the RPA on formation and cohesion (on r2SCAN's orbitals) gives Zr4TiN5 in I4/m, No. 87 an atomisation energy per atom within the random phase approximation (RPA) of 7.02 eV/atom.